DFT results

## AlGa₃N₃P [R3m, no. 160]
PBEsol results
remark: without LO-TO splitting
highest-frequency Γ mode without LO–TO splitting: 588 cm⁻¹

## FePdF6 [R-3]
SevenNet-l3i5 (machine-learned potential) results
remark: without LO-TO splitting
highest-frequency Γ mode without LO–TO splitting: 492 cm⁻¹

## CoCuMg₂O₆ [R3, no. 146]
PET-OMat-S (machine-learned potential) results
compression modulus: 151 GPa

## SSe₂TeZn₄ [I-42m, no. 121]
PBEsol results
density: 5.268 g/cc
⟨d_NN⟩: 2.397 Å
lattice parameter a: 5.678 Å
unit-cell parameter c: 11.32 Å
average distance from the Zn site to its 4 nearest neighbors: 2.460 Å

## C₂Lu₃ [P-3m1, no. 164]
PBEsol results
lowest optical-branch frequency at the BZ center (negative for an imaginary mode): 52.18 cm⁻¹

## A15 tungsten, +2% uniaxial strain along [111]
EAM (force field) results
energy relative to the unstrained structure: 4.828 meV per atom
longitudinal stress in uniaxial tension (+) or compression (−): 5.233 GPa

## YZnSb [P63/mmc]
r2SCAN results
E_form: -0.65 eV/atom

## HfN₂Zr [P-6m2, no. 187], started as P3m1
vdW-DF2 results
density of states within about 0.2 eV of the Fermi energy: 0.270 states/eV per atom